Formula, Case, Theory, Remark, ΔE_des of the etch product [eV]
amorphous Al2O3 with 7.2 F/nm², "reaction Al(HCOO)3* → Al vacancy + Al(HCOO)3(g) at a top Al atom (originally bonded to 2 O and 2 F), 1.11 nm² cell", RPBE//r2SCAN+rVV10, "not checked against measurements; one patch of a glass that a learned potential made; the surface is metastable, as it has a lower form", 1.52
ZrF4 in the amorphous phase, "reaction ZrCl2* + 2 F* → Zr vacancy + ZrF2Cl2(g) at a top Zr atom (originally bonded to 6 F), 1.39 nm² cell", ωB97M-V//r2SCAN+rVV10, not checked against measurements; a state may be metastable; one site of one small amorphous model, 2.50